First-principles data

Q: What does r²SCAN give for antipolar orthorhombic (Pbca) Hf0.5Zr0.5O2 with Ba on 3.12% of the cation sites and compensating vacancies on 1.56% of the O sites (clamped to the polar phase's (001) plane at -2% biaxial strain, in its own lowest orientation, one quasi-random Zr16Hf15BaO63 cell) (remark: not checked against measurements)?
A: The energy relative to the polar Pca21 film is -42.5 meV per formula unit.

Q: What does r²SCAN+rVV10 give for antipolar orthorhombic (Pbca) Hf0.5Zr0.5O2 with Ca on 6.25% of the cation sites and compensating vacancies on 3.12% of the O sites (clamped to the polar phase's (001) plane at -2% biaxial strain, in its own lowest orientation, one quasi-random Hf15Zr15Ca2O62 cell) (remark: not checked against measurements)?
A: The energy relative to the polar Pca21 film is -49.6 meV per formula unit.

Task: estimate the PBEsol result for Gd-doped m-HfO2 (P21/c), 12.5 cat% Gd, with 3.12% compensating O vacancies (clamped to the polar phase's (111) plane at +2% biaxial strain, in its own lowest orientation, one quasi-random Hf28Gd4O62 cell) (remark: not checked against measurements).
Answer: energy relative to the polar Pca21 film 4.5 meV per formula unit

Q: What does LDA give for o-ZrO2 (Pca2₁, polar) with 3.12% of O sites vacant and uncompensated (clamped to the polar phase's (111) plane at 0% biaxial strain, in its own lowest orientation, Zr32O62 cell) (remark: not checked against measurements)?
A: The energy relative to the polar Pca21 film is 0.1 meV per formula unit.

Q: What does PBEsol give for m-phase Hf0.5Zr0.5O2 (P21/c), uncompensated V_O site fraction 1.56% (clamped to the polar phase's (001) plane at 0% biaxial strain, in its own lowest orientation, one quasi-random Hf16Zr16O63 cell) (remark: not checked against measurements)?
A: The energy relative to the polar Pca21 film is -45.1 meV per formula unit.

Q: What does r²SCAN+rVV10 give for Mg-doped m-HfO2 (P21/c), 6.25 cat% Mg, with 3.12% compensating O vacancies (clamped to the polar phase's (111) plane at -2% biaxial strain, in its own lowest orientation, one quasi-random Hf30Mg2O62 cell) (remark: not checked against measurements; the monoclinic phase is strongly distorted)?
A: The energy relative to the polar Pca21 film is -3.8 meV per formula unit.

Q: What does r²SCAN+rVV10 give for polar orthorhombic ZrO2 (space group 29) with cation-site Ba at 6.25% and compensating O vacancies on 3.12% of the O sublattice (clamped to the polar phase's (111) plane at +2% biaxial strain, in its own lowest orientation, one quasi-random Zr30Ba2O62 cell) (remark: not checked against measurements; the polar phase is strongly distorted; the best-oriented polar phase is strongly distorted)?
A: The energy relative to the polar Pca21 film is 0.0 meV per formula unit.

Q: What does PBEsol give for charge-compensated Lu-doped tetragonal Hf0.5Zr0.5O2 (P42/nmc) with Lu on 6.25% of cation sites and vacancies on 1.56% of O sites (clamped to the polar phase's (001) plane at 0% biaxial strain, in its own lowest orientation, one quasi-random Hf15Zr15Lu2O63 cell) (remark: the same calculation in r2SCAN+rVV10 missed its lab check; the tetragonal cell is distorted, and is tetragonal only on average)?
A: The energy relative to the polar Pca21 film is 31.8 meV per formula unit.

Q: What does r²SCAN give for Sc-doped m-HfO2 (P21/c), 12.5 cat% Sc, with 3.12% compensating O vacancies (clamped to the polar phase's (001) plane at -2% biaxial strain, in its own lowest orientation, one quasi-random Hf28Sc4O62 cell) (remark: not checked against measurements)?
A: The energy relative to the polar Pca21 film is -41.9 meV per formula unit.

Task: estimate the r²SCAN result for Pbcn-phase HfO2 with La substituting 6.25% of the cations, compensated by O vacancies at 1.56% of O sites (clamped to the polar phase's (001) plane at -1% biaxial strain, in its own lowest orientation, one quasi-random Hf30La2O63 cell) (remark: not checked against measurements).
Answer: energy relative to the polar Pca21 film 29.0 meV per formula unit

Task: estimate the r²SCAN+rVV10 result for Ti-doped antipolar orthorhombic Pbca HfO2 with 12.5% of the cation sites occupied by Ti (clamped to the polar phase's (111) plane at -2% biaxial strain, in its own lowest orientation, one quasi-random Hf28Ti4O64 cell) (remark: not checked against measurements).
Answer: energy relative to the polar Pca21 film -23.4 meV per formula unit